Simulation summary

Within DFT (r2SCAN), YbRh2SiP (I4mm) is found to have a density of states at the Fermi energy including spin-orbit interaction of 1.04 per eV per atom.